First-principles data

At the PBE0-D3(BJ)//ωB97X-D3(BJ) level, the gas-phase dissociative ionization e⁻ + TaF5(NHMe2) → TaF4(NHMe2)⁺ + F + 2 e⁻ (remark: not checked against measurements) shows a 0 K thermochemical threshold energy of 12.34 eV.
At the CCSD(T)//ωB97X-D3(BJ) level, the gas-phase dissociative electron attachment e⁻ + ZrCp(NH2) → ZrCp⁻ + NH2 (remark: not checked against measurements) shows a 0 K thermochemical threshold energy of 3.62 eV.
According to ωB97M-V//ωB97X-D3(BJ), the gas-phase dissociative ionization e⁻ + InMe(NH3) → InMe⁺ + NH3 + 2 e⁻ (remark: not checked against measurements) has a 0 K thermochemical threshold energy of 7.73 eV.
According to PBE0-D3(BJ)//ωB97X-D3(BJ), the gas-phase DEA reaction BHI2 + e⁻ → BI2⁻ + H (remark: not checked against measurements) has a 0 K thermochemical threshold energy of 2.41 eV.
At the ωB97M-V//ωB97X-D3(BJ) level, dissociative ionization of gaseous ZrH2F2 into ZrH2F + F⁺ + 2 e⁻ by electron impact (remark: not checked against measurements) shows a 0 K thermochemical threshold energy of 24.33 eV.
According to PBE0-D3(BJ)//ωB97X-D3(BJ), the gas-phase DEA reaction WOBr4 + e⁻ → WOBr3⁻ + Br (remark: not checked against measurements) has a 0 K thermochemical threshold energy of -0.31 eV.
According to ωB97M-V//ωB97X-D3(BJ), the gas-phase dissociative electron attachment e⁻ + Ni(CO)2(thf) → Ni(CO)2⁻ + THF (thf: tetrahydrofuran) (remark: not checked against measurements; the double hybrid and the other functionals disagree) has a 0 K thermochemical threshold energy of 0.26 eV.
At the CCSD(T)//ωB97X-D3(BJ) level, the gas-phase ion-pair formation e⁻ + SiH2(iBu) → SiH2⁻ + iBu⁺ (rearranged) + e⁻ (remark: not checked against measurements) shows a 0 K thermochemical threshold energy of 8.14 eV.
At the PBE0-D3(BJ)//ωB97X-D3(BJ) level, the gas-phase ion-pair dissociation e⁻ + ZrO(OH) → Zr(OH)⁺ + O⁻ + e⁻ (remark: not checked against measurements) shows a 0 K thermochemical threshold energy of 12.35 eV.
At the PBE0-D3(BJ)//ωB97X-D3(BJ) level, the process LiBr(g) + e⁻ → Li⁺(g) + Br(g) + 2e⁻ (remark: not checked against measurements) shows a 0 K thermochemical threshold energy of 9.63 eV.
According to PBE0-D3(BJ)//ωB97X-D3(BJ), the gas-phase dissociative ionization e⁻ + ReMe → Re⁺ + CH3 + 2 e⁻ (remark: not checked against measurements) has a 0 K thermochemical threshold energy of 9.70 eV.
At the B2GP-PLYP-D3(BJ)//ωB97X-D3(BJ) level, the gas-phase ion-pair formation e⁻ + Ta(O)Me3 → TaMe3⁺ + O⁻ + e⁻ (remark: not checked against measurements) shows a 0 K thermochemical threshold energy of 13.58 eV.
At the B2GP-PLYP-D3(BJ)//ωB97X-D3(BJ) level, the gas-phase dissociative ionization e⁻ + InH(NMe3) → In(NMe3) + H⁺ + 2 e⁻ (remark: not checked against measurements) shows a 0 K thermochemical threshold energy of 16.08 eV.
At the CCSD(T)//ωB97X-D3(BJ) level, the gas-phase ion-pair dissociation e⁻ + SeF6 → SeF5⁺ + F⁻ + e⁻ (remark: not checked against measurements) shows a 0 K thermochemical threshold energy of 11.19 eV.
According to CCSD(T)//ωB97X-D3(BJ), dissociative electron attachment to gas-phase BaH2 yielding H⁻ and BaH (remark: not checked against measurements) has a 0 K thermochemical threshold energy of 1.67 eV.
At the CCSD(T)//ωB97X-D3(BJ) level, the gas-phase DEA reaction SnI4 + e⁻ → SnI3⁻ + I (remark: not checked against measurements) shows a 0 K thermochemical threshold energy of -1.67 eV.
According to CCSD(T)//ωB97X-D3(BJ), the gas-phase ion-pair dissociation e⁻ + GeH2(GeH3) → GeH(GeH3)⁺ + H⁻ + e⁻ (remark: not checked against measurements) has a 0 K thermochemical threshold energy of 10.05 eV.
According to B2GP-PLYP-D3(BJ)//ωB97X-D3(BJ), the gas-phase dissociative ionization e⁻ + In(NMe2)2 → In(NMe2)⁺ + NMe2 + 2 e⁻ (remark: not checked against measurements) has a 0 K thermochemical threshold energy of 7.45 eV.
According to B2GP-PLYP-D3(BJ)//ωB97X-D3(BJ), dissociative ionization of gaseous TeOF2 into TeF2 + O⁺ + 2 e⁻ by electron impact (remark: not checked against measurements) has a 0 K thermochemical threshold energy of 17.99 eV.
At the ωB97M-V//ωB97X-D3(BJ) level, the gas-phase dissociative electron attachment e⁻ + TiCp(NMe2) → TiCp + NMe2⁻ (remark: not checked against measurements; a ground state's spin is unsure) shows a 0 K thermochemical threshold energy of 3.21 eV.
According to ωB97M-V//ωB97X-D3(BJ), the gas-phase dissociative ionization e⁻ + Ru(C6H6)(cod) → Ru(C6H6)⁺ + cod + 2 e⁻ (cod: 1,5-cyclooctadiene) (remark: not checked against measurements) has a 0 K thermochemical threshold energy of 9.63 eV.
According to CCSD(T)//ωB97X-D3(BJ), the gas-phase electron-impact dissociative ionization e + InH3(OH2) → InH2(OH2)⁺ + H + 2e (remark: not checked against measurements) has a 0 K thermochemical threshold energy of 8.90 eV.
At the r²SCAN-D4//ωB97X-D3(BJ) level, dissociative electron attachment to gas-phase MoClBr yielding Br⁻ and MoCl (remark: not checked against measurements) shows a 0 K thermochemical threshold energy of 0.06 eV.
According to B2GP-PLYP-D3(BJ)//ωB97X-D3(BJ), the gas-phase ion-pair formation e⁻ + Ga(allyl)3 → Ga(allyl)2⁺ + allyl⁻ + e⁻ (remark: not checked against measurements) has a 0 K thermochemical threshold energy of 7.93 eV.